a CuInP2S6-type monolayer of AgScP2S6, relaxed from a polar start, dipole pointing up / PBEsol (remark: the same calculation in r2SCAN+rVV10 missed its lab check; it has no polar well) / height of the mobile cation above the layer's middle: -0.002 Å